Calculated properties

Ag1 Li1 Nb1 Ta1 Te6 [Cm] by DFT-LDA (remark: doubtful: it includes the strain energy of another functional's geometry) → energy of mixing from LiAgTa2Te6 and LiAgNb2Te6 in the C2/m structure -0.111 meV/atom